Simulation summary

Within PBE0-D3(BJ)//ωB97X-D3(BJ), RhH(CO)4 + SiH3N(CH3)2 → Rh(N(CH3)2)(CO)4 + SiH4 (ligand exchange, gas phase) (remark: not checked against measurements) is found to have a ΔH_rxn at 298 K of 145.9 kJ/mol.
Within harmonic transition-state theory on optB88-vdW//rev-vdW-DF2, O3* dissociation to O2* + O* on CH2CHCH2/Rh(211) with 2.8 CH2CHCH2 species/nm² (supercell area of 1.07 nm²) (remark: the same calculation in rev-vdW-DF2 missed its lab check on clean surfaces' barriers; the layer rearranges into a higher form than its reference, and a lower one may exist; no saddle, as the path falls straight to the products) is found to have a log10 of the site-normalized backward rate constant in s⁻¹ at unit coverages, 300 °C of -8.7 and a decadic logarithm of the reactive sticking coefficient at 300 °C in the absence of blocking by the layer of 0.0.
An unsupported 1.83-nm-thick nanosheet with (112) faces, made of tetragonal Pt2Si (space group No. 139) (9 atomic layers thick, [1-10] transport direction, T = 300 K) was studied in r2SCAN meta-GGA (remark: not checked against measurements), where its ballistic electrical conductance per unit transverse length equals 8.06 G₀/nm, its area-specific ballistic conductance G_bal/A equals 0.341 ×10¹⁵ S/m², its ballistic conductance per unit area normalised by its bulk value equals 0.632 and its (σ/τ)/(σ/τ)_bulk at equal constant τ equals 0.390.
Within harmonic transition-state theory on rev-vdW-DF2, the reaction Co(CH3CH(CH2)CH3)(tmeda)Cl* + H* → Co(tmeda)Cl* + CH3CH(CH3)CH3* on Al/Co-terminated CoAl(110) (tmeda: tetramethylethylenediamine) (remark: this method missed its lab check on barriers; a bond is so stretched that an adsorbate may be little more than its pieces; the program warned about an electronic state; the barrier may be far too high, as the path may not begin at the reactant's lowest pose; the path may not begin at the reactant's pose) is found to have a log10(kf/s⁻¹) at 200 °C, per site at unit coverages of 1.8, a log10(kf/s⁻¹) at 300 °C, per site at unit coverages of 3.8 and a log10(kf/s⁻¹) at 400 °C, per site at unit coverages of 5.2.
A Cl atom (bonded to W; one of 2 alike) of intact adsorbed WCl5 on Ru(0001) slab with an ordered (2×2) overlayer of O adatoms in threefold hcp positions (¼ monolayer) (adsorption density 0.99 nm⁻²) was studied in r²SCAN ΔSCF on r²SCAN+rVV10 geometries (remark: its lab check passed, but had no case like this), where its Cl 2p3/2 BE (vs. EF, one-point calibration to experiment) equals 197.35 eV.
Within r²SCAN+rVV10, an isolated Mo adatom on strained Au(111) (in-plane εxx = εyy = −3%) (remark: this method missed its lab check on metal adatoms; the adatom is metastable, as it's lower once it enters or rearranges the surface) is found to have an atomic adsorption energy with respect to the isolated atom (negative means binding) of -2.576 eV.
an Al vacancy near the interface of pseudomorphic Al0.25Ga0.75N on GaN(0001) (4.2 Å into the Al0.25Ga0.75N from interface 1, the Ga face, (0001), of GaN against Al0.25Ga0.75N, at a site bonded to 4 N, Fermi level at the VBM of GaN, against fcc Al) was studied in HISS (remark: one site in one model; a hybrid's energy for a metal is a doubtful reference; not checked against measurements), where its E_form(q = 0) equals 10.08 eV, its E_form(q = -1) equals 11.80 eV, its E_form(q = -2) equals 14.05 eV and its E_form(q = -3) equals 16.65 eV.
the reaction Al(CH3)2Cl* → Al(CH3)2* + Cl* on Al/Rh-terminated RhAl(110) precovered with 11.9 F per nm² (1.01 nm² cell) was studied in RPBE//rev-vdW-DF2 (remark: the layer has a lower arrangement that the search missed; the surface itself rearranges; may include a further rebuilding of the surface; it binds differently on the clean surface; the top lies below the separated reactants or products), where its transition-state energy relative to that on the clean surface, both referenced to the gas phase equals 0.14 eV.
Within r²SCAN + one-dimensional multiphonon theory with HSE06 coupling, a defect pair of a B dopant on a C site and a Si vacancy defect in 4H-SiC (Si at the h site, C at the k site, total moment 1 μB for q = 0 and 2 μB for q = -1, metastable geometry for q = 0) (remark: the same atoms are lower as another defect; may be a broken-symmetry spin state; other routes probably dominate; such values missed their lab check badly, and real capture can be far faster) is found to have a direct multiphonon-emission cross section for valence-band hole capture at room temperature, q = -1 of 4.8e-15 cm².
The band of the symmetric C-H stretch of CH2 bonded to two C (one mode per cell) at the reacting site before the step O-H* + O-Ru(EtCp)* → (O)2Ru* + EtCpH (earlier: Ru(EtCp)(dmpd) binds at O-H and loses dmpd as Hdmpd; dmpd = 2,4-dimethylpentadienyl) on OH-terminated amorphous SiO2 (4.1 OH nm⁻²) (1.5 nm² surface cell) was studied in r²SCAN+rVV10 (remark: one small patch, and a learned potential made the glass), where its average interatomic distance in the bonds that stretch equals 1.099 Å and its Cartesian interatomic force constant along the bond equals 28.2 eV/Å².
Cl-substituted cubic ZnS (F-43m) ([Cl] = 1.6×10²¹ cm⁻³, 6.25% of S sites) (neutral dopants on a regular lattice, r2SCAN cell of the dopant-free crystal, SOC off) was studied in HSE06 on r²SCAN geometries (remark: not checked against measurements), where its band velocity renormalization v/v_undoped at the Fermi surface (corrected for Brillouin-zone folding) equals 1.07, its spectral weight of the unfolded band at the Fermi surface equals 81 %, its fraction of the band's weight on chlorine at the Fermi surface equals 5.4 % and its contribution of the replaced host atom to the band at the Fermi surface before doping equals 3.4 %.
Within RPBE on rescaled r²SCAN geometries, (100) cleavage through a layer of substitutional La on Mo sites in cubic Mo (space group No. 229) (Γ_La = 2.52 nm⁻² (1 per 4 primitive 2D cells), cell charge q = 0, cleaved between atomic planes spaced by 1.58 Å) (remark: not checked against measurements; may be of another magnetic state) is found to have a change in unrelaxed cleavage energy per La atom with respect to the pristine crystal of -3.42 eV, a peak cohesive stress in unrelaxed cleavage, approximated by the stress at r2SCAN's peak-stress opening of 28.1 GPa and a relative change in maximum cleavage stress with respect to the pristine crystal, estimated at the separation where the r²SCAN traction peaks of -24.3 %.
A defect pair of a Fe dopant on a Ga site and a Zn dopant on a Ga site in alpha-GaN (charge 0, spin 2, about C1 symmetry, nucleus: Ga with 4 N at 1.94 to 1.97 Å, 3.2 Å from the atom with the most spin) was studied in DD-PBE0 on HSE06 geometries (remark: the isotropic part lacks core polarization), where its isotropic hf interaction constant a of ⁶⁹Ga equals 22.8 MHz and its b(⁶⁹Ga) (axial hf term, A∥ = a + 2b) equals 1.93 MHz.
Within DFT (PBEsol), interphase-boundary diffusion of Sn along coincidence-matched Cu(111)/O-terminated α-quartz SiO2(0001) (lattices matched 4:1 by surface cells, in-plane rotation 0°, SiO2 lattice strained to fit by 2.8% and 2.8%) (remark: the same calculation in r2SCAN missed its lab check; an idealized interface) is found to have an energy of substitutional Sn relative to the lowest-energy Sn configuration there of 0.23 eV, a ΔE(Sn_Cu–V_Cu) vs. the lowest-energy Sn configuration there of 0.00 eV and a ΔE of the Sn interstitial or interstitialcy vs. the most stable Sn configuration there of 0.39 eV.
Within HSE06-D3(BJ)//r²SCAN+rVV10, the reaction Sr* + F* + Ga(NMe2)3(g) → Sr(NMe2)* + GaF(NMe2)2(g) at a top Sr atom (originally bonded to 7 F) on (111) surface of SrF2 (1.29 nm² supercell) (remark: not checked against measurements) is found to have an energy of reaction for ligand uptake of 1.41 eV.
The reaction Si-H + HBr → Si-Br + H2 of one molecule with one Si-H bond in a-SiCN:H with 21 at.% H (modeled as Si46N32C26H28) (for one 1.49 Å bond taken because it yields a low product, the attacked Si being bonded to 1 H, 2 N and 1 C and the leaving H to 1 Si) was studied in r²SCAN+rVV10 (remark: not checked against measurements; the glass is a bond-switching model; this glass's gap and easiest reactions may be those of defects), where its reactant complex energy with respect to the isolated molecule and the empty glass equals -0.10 eV.
a bilayer of H-MoSeTe (Se-Mo-Te from the bottom) in AbA AcA stacking (stacking notation starts at the bottom, capitals mark anions) was studied in HSE06-D3(BJ) on r²SCAN+rVV10 geometries (remark: not checked against measurements), where its potential step (top vacuum minus bottom vacuum) equals 1547.6 mV.
A Be dopant on an Al site in cubic In3AlAs4 (space group No. 215) (ordered alloy) was studied in HSE06 hybrid DFT (remark: not checked against measurements), where its maximum stable charge state equals 0.00 e and its minimum stable charge q_min equals -1 e.
Within LC-ωPBE-D3(BJ)/SMD//B3LYP-D4, the aqueous cleavage of the Si-H bond of SiH-H on an edge of a ten-atom cage cut from silicon and capped with H, as on a (100) face (a cluster model of silicon) by F⁻ with NH4⁺ (3 further explicit waters, etchant at 1 mol/L, its parts already together, direct path with no adduct) (remark: this method missed its lab check; the change with temperature is unreliable; a lower path may exist) is found to have a base-10 logarithm of the per-bond Eyring rate in s⁻¹ at 80 °C and a pre-associated etchant concentration of 1 mol L⁻¹ of -3.3.
A defect pair of a Mg dopant on a Hf site and a H interstitial in m-HfO2 (total magnetization (μB): 1 for q = -2, 0 for q = -3, metastable minimum for q = -2) was studied in HSE06 hybrid DFT (remark: one charge is never the lowest (negative U); the pair isn't bound at some charges; one vibration describes it poorly; from an extrapolated curve; such barriers missed their lab check, and real ones can be far lower), where its non-radiative electron-capture barrier by Marcus theory, starting from charge state -2 equals 0.00 eV.
Within HSE06 on r²SCAN geometries, an In atom (bonded to 5 O at 2.04 to 2.22 Å) in amorphous In-Zn oxide (In:Zn = 2:1) (defect-free, quenched sample 6) (remark: such values missed their lab check, which had only other elements; a learned potential made the glass; the sign means little, as η is near 1) is found to have a ¹¹⁵In quadrupole coupling C_Q (eQV_zz/h) of -113 MHz.
An O atom (of a hydroxyl; neighbours Ga at 1.88 Å (which has 4 O), In at 2.24 Å (6 O), Zn at 2.25 Å (5 O); H at 1.001 Å; 1.0 Å from the defect) at interstitial H (charge +1; as a hydroxyl; nearest metals Ga at 2.3 Å, Ga at 2.7 Å, Zn at 2.7 Å, In at 2.8 Å and Zn at 3.0 Å) in a-InGaZnO4 (cooling rate 270 K/ps) (smeared by 1 eV, energy axis anchored to the peak position measured for ZnO) was studied in r²SCAN with half a core hole (remark: not checked against measurements; a learned potential made the glass), where its σ_peak (O K-edge absorption, 1st of 3 peaks) equals 0.89 Mb, its O K-edge absorption cross section at the 2nd of 3 peaks equals 1.36 Mb and its O K-edge XANES intensity at the top of peak 3 of 3 (as a cross section) equals 1.31 Mb.
An In atom (bonded to 5 O at 2.10 to 2.22 Å) in amorphous mixed oxide of indium, gallium and zinc in the atomic proportions 5:1:6 (quenched, defect-free, sample ID 7) was studied in HSE06 on r²SCAN geometries (remark: such values missed their lab check, which had only other elements; a learned potential made the glass), where its ¹¹⁵In quadrupole coupling C_Q (eQV_zz/h) equals 166 MHz.
Within HSE06 hybrid DFT, a Rh dopant on a Ga site in zinc-blende GaAs (space group No. 216) (net magnetization 1 μB (q = +1), 2 μB (q = 0)) (remark: the spin is unsure; from an extrapolated curve; such barriers missed their lab check, and real ones can be far lower) is found to have a classical electron capture barrier at charge +1 from the configuration coordinate diagram of 1.10 eV and a classical barrier to hole trapping by the defect in charge state 0, from configuration-coordinate curves of 0.11 eV.
A surface Si atom (bonded to H, 2 Si and Ge; 0.7 Å below the adsorbate-free surface's top heavy atom) beside intact adsorbed SiHMe3 on adsorbate-free (100) surface of Si0.5Ge0.5 with p(2×2)-ordered tilted dimers (adsorption density 0.82 nm⁻²) was studied in r²SCAN+rVV10 (remark: one random arrangement of the alloy), where its interatomic distance between bonded Si and H atoms equals 1.69 Å, its bond length d(Si-Si) equals 2.35 Å and its interatomic distance between bonded Si and Ge atoms equals 2.51 Å.
Within ωB97X-D3(BJ), the gas-phase protolysis Ru(Me-amd)2(CO)2 + HCl → Ru(Me-amd)Cl(CO)2 + HMe-amd (HMe-amd: N,N'-dimethylacetamidine, Me-amd: N,N'-dimethylacetamidinate) is found to have an entropy change at 298 K and 1 bar from the separated reactants to the singlet activated complex of step 2 of 2 of -167.6 J/(mol K) and a zero-point vibrational energy (ZPVE) of the transition state relative to the separated reactants for singlet step 2 of 2 of 16.8 kJ/mol.
Within r2SCAN meta-GGA, an O atom (bonded to 3 In and 1 Zn; 3.74 Å from the defect) at an O vacancy (charge 0; the missing O was bonded to 1 In and 3 Zn; nearest metals Zn at 1.5 Å, In at 1.9 Å, Zn at 2.3 Å, Zn at 2.5 Å and Zn at 3.7 Å) in amorphous mixed oxide of indium, gallium and zinc in the atomic proportions 2:1:2 (remark: not checked against measurements; a learned potential made the glass; with the core hole its sign may differ) is found to have an O 1s XPS binding energy shift (initial-state approximation) referenced to the mean of all O sites in the defect-free film of -0.12 eV and an initial-state O 1s core-level binding energy shift relative to the same atom in the defect-free structure of -0.26 eV.
Within r2SCAN meta-GGA, cubic HfN (space group No. 225) (stretched along [110], otherwise unconstrained) (remark: past the first instability in r2SCAN) is found to have a length of the most stretched Hf–N bond at 20% tensile strain of 2.446 Å, a length of the most stretched Hf–N bond at 22.5% tensile strain of 2.475 Å, a length of the most stretched Hf–N bond at 25% tensile strain of 2.504 Å, a length of the most stretched Hf–N bond at 27.5% tensile strain of 2.533 Å, a length of the most stretched Hf–N bond at 30% tensile strain of 2.565 Å and a length of the most stretched Hf–N bond at 32.5% tensile strain of 2.598 Å.
Within RPBE, cubic PtAl2 (space group No. 225) (CaF2 prototype, tensile axis ∥ [111], constant hydrostatic P = 8 GPa, other σij relaxed, σ = ε = 0 under pressure alone) is found to have a tensile Cauchy stress σ at a strain of 1% of 1.22 GPa, a tensile Cauchy stress σ at a strain of 2.5% of 2.84 GPa, a tensile Cauchy stress σ at a strain of 5% of 5.61 GPa and a tensile Cauchy stress σ at a strain of 7.5% of 8.05 GPa.
Within r²SCAN with HSE06 band edges, a Mo dopant on a Zn site in ordered inverse spinel Zn2SnO4 (space group No. 91) (substitutional site 4a, coordination number 6 with O ligands, mean bond length at the site 2.13 Å) (remark: a lower state may be missing; an unsure finite-size correction) is found to have a no-phonon line energy for electron trapping by the defect in charge state +3 of 1.70 eV, a relaxation energy E_rel (electron capture, initial charge +3) of 0.83 eV, a mean phonon energy ħω for electron capture at q = +3 of 69 meV, a lower limit of the Huang-Rhys parameter for electron capture at q = +3 of 12.1, a classical NMP barrier (e⁻ capture, initial charge state +3) of 0.23 eV and a free-to-bound emission linewidth at room temperature (electron capture in charge state +3) of 0.60 eV.
Within r²SCAN+rVV10, a Zr atom (in Cl3Zr; bonded to 3 Cl, and to 3 O of the surface) of the adsorbed product of the step O-H* + ZrCl4 → O-ZrCl3* + HCl on hydroxylated (010) surface of β-Ga2O3 with OH densities of 5.8 nm⁻² (terminal) and 5.8 nm⁻² (bridging) (adsorption density 0.73 nm⁻²) (remark: the product may have lower forms) is found to have a shortest Zr–Cl bond length of 2.39 Å, a largest bond length d(Zr–Cl) of 2.53 Å, a shortest Zr–O bond length to the surface of 2.06 Å, a longest Zr–O(surf) bond length of 2.21 Å and a height relative to the topmost heavy atom of the surface before adsorption of 0.3 Å.
Si-O bond cleavage in Si(OH)F2-OH by HF in aqueous solution (3 additional explicit water molecules, 1 M etchant, associative mechanism) was studied in DLPNO-CCSD(T)/CBS//B3LYP-D4 plus ωB97M-V/SMD solvation (remark: this method missed its lab check; in ωB97M-V/SMD it lies below a neighboring minimum, so is no barrier from that side), where its free energy of the hydrogen-transfer transition state TS2 with respect to the isolated reactants at 25 °C equals 15.7 kJ/mol.